First-principles data

TeBr2Cl2 (space group P2/c), gap: G0W0, wavelength: 589, thickness: 500 by G0W0 from r2SCAN => calculated G₀W₀ quasiparticle gap to which the spectrum is aligned 3.86 eV
K4TaSe4F (space group P-43m), gap: G0W0, wavelength: 589, thickness: 500 by G0W0 from r2SCAN => calculated G₀W₀ quasiparticle gap to which the spectrum is aligned 4.44 eV
B2S3 (space group P1), gap: G0W0, wavelength: 589, thickness: 500 by G0W0 from r2SCAN => calculated G₀W₀ quasiparticle gap to which the spectrum is aligned 4.06 eV [measured: B2S3 (phase not stated): band gap = 3.7 eV]
HfGeSb2Te6 (space group Cm), gap: G0W0, wavelength: 1064, thickness: 500 by G0W0 from r2SCAN => calculated G₀W₀ quasiparticle gap to which the spectrum is aligned 0.76 eV
Ba2TiSnO6 (barium titanium tin oxide) (space group P4mm) by G0W0 from r2SCAN => calculated G₀W₀ quasiparticle gap to which the spectrum is aligned 4.51 eV, calculated G0W0 band gap 4.51 eV
LiB6C (space group Amm2), gap: G0W0, wavelength: 1550, thickness: 500 by G0W0 from r2SCAN => calculated G₀W₀ quasiparticle gap to which the spectrum is aligned 2.41 eV